DFT results

Within MACE-MPA-0 (machine-learned potential), orthorhombic PdKCsSe2 (Imm2, No. 44) is found to have a bulk modulus K of 25 GPa.

Within SevenNet-l3i5 (machine-learned potential), monoclinic ordered Hf0.5Zr0.5GeO4 (Pm, No. 6) is found to have a bulk modulus K of 88 GPa.

Within MACE-MPA-0 (machine-learned potential), trigonal W5SiN6 (P3m1, No. 156) is found to have a bulk modulus K of 239 GPa.

Within PET-MAD-S 1.6 (machine-learned potential), orthorhombic ordered Zn0.25Cd0.75Se0.25Te0.75 (Amm2, No. 38) is found to have a bulk modulus K of 42 GPa.

orthorhombic IrZrSi (Pnma, No. 62) (with the lattice vectors of NbIrSi) was studied in r2SCAN, where its bulk modulus K equals 300 GPa.

Within MACE-MPA-0 (machine-learned potential), orthorhombic ordered Ta0.875Nb0.125 (Pmmm, No. 47) is found to have a bulk modulus K of 196 GPa.

In5AlP4Bi2 (P3m1) was studied in SevenNet-l3i5 (machine-learned potential), where its bulk modulus K equals 45 GPa.

tetragonal W5Zr4Ta (P4/mmm, No. 123) (with the lattice vectors of TaNb4W5) was studied in PET-MAD-S 1.6 (machine-learned potential), where its bulk modulus K equals 173 GPa.

FePt2Co (Pmmm) was studied in rVV10, where its bulk modulus K equals 200 GPa.

Within PET-OMat-S (machine-learned potential), RbTlZn2P2 (P-3m1) is found to have a bulk modulus K of 36 GPa.

Within SevenNet-l3i5 (machine-learned potential), tetragonal Cu5VNb4 (P4/mmm, No. 123) is found to have a bulk modulus K of 161 GPa.

Al13C2 (R-3m) was studied in HSE06, where its bulk modulus K equals 72 GPa.

monoclinic BiHfCa2O6 (P2_1/c, No. 14) was studied in SevenNet-l3i5 (machine-learned potential), where its bulk modulus K equals 134 GPa.

rhombohedral AlGa6P6As (R3m, No. 160) was studied in SevenNet-0+D3(BJ) (machine-learned potential), where its bulk modulus K equals 78 GPa.

tetragonal In2CuAgS4 (I-42m, No. 121) was studied in N12, where its bulk modulus K equals 66 GPa.

rhombohedral PdCo4Fe2 (R3m, No. 160) was studied in EAM (force field), where its bulk modulus K equals 154 GPa.

orthorhombic Zn3Ir5 (Cmmm, No. 65) was studied in MACE-MPA-0 (machine-learned potential), where its bulk modulus K equals 229 GPa.

Within PET-OMat-S (machine-learned potential), tetragonal NiRh2Lu (P4/mmm, No. 123) is found to have a bulk modulus K of 155 GPa.

GeTeS4 (P2/m) (on the lattice of SnTeS4) was studied in rev-vdW-DF2, where its bulk modulus K equals 22 GPa.

orthorhombic ZrLuSi2 (Amm2, No. 38) was studied in PET-OMat-S (machine-learned potential), where its bulk modulus K equals 117 GPa.

rhombohedral SrPbPBr (R3m, No. 160) was studied in r2SCAN, where its bulk modulus K equals 24 GPa.

FePd (Pmma) was studied in MACE-MPA-0 (machine-learned potential), where its bulk modulus K equals 162 GPa.

monoclinic Zn6S5Te (C2, No. 5) was studied in PET-OMat-S+D3(BJ) (machine-learned potential), where its bulk modulus K equals 70 GPa.

In experiments on AgReO4 (I41/a), the bulk modulus is 31 GPa. tetragonal AgReO4 (silver perrhenate) (I4_1cd, No. 110) was studied in PBE0 (remark: doubtful: the cell isn't fully relaxed), where its bulk modulus K equals 22 GPa.

tetragonal CdGaFe6 (P4/mmm, No. 123) (with the lattice vectors of Fe6GaIn) was studied in PBEsol, where its bulk modulus K equals 166 GPa.

monoclinic Cd6S2Se3Te (Pm, No. 6) was studied in PET-MAD-S 1.6 (machine-learned potential), where its bulk modulus K equals 49 GPa.

orthorhombic PdNi5Ge3 (Amm2, No. 38) was studied in MACE-MPA-0 (machine-learned potential) (remark: doubtful: it relaxed to a cell whose proportions differ from the given one's by over 8%), where its bulk modulus K equals 151 GPa.

Within LDA, tetragonal Co5Y2As2 (P4/mmm, No. 123) is found to have a bulk modulus K of 150 GPa.

Within PET-MAD-S 1.6 (machine-learned potential), monoclinic Ga2AgS3Cl (Cm, No. 8) is found to have a bulk modulus K of 33 GPa.

monoclinic ordered Ta0.5Nb1.5RuSi2 (Cm, No. 8) was studied in PET-OMat-S (machine-learned potential), where its bulk modulus K equals 203 GPa.

tetragonal Pd6RuZn (P4/mmm, No. 123) was studied in MACE-MPA-0 (machine-learned potential), where its bulk modulus K equals 162 GPa.

Within r2SCAN+D3(BJ), orthorhombic ordered ZrI2.5Br0.5 (Amm2, No. 38) (with the lattice vectors of Zr2I5Cl) (remark: doubtful: a control may not isolate what it is meant to, or may not be quite as described) is found to have a bulk modulus K of 12 GPa.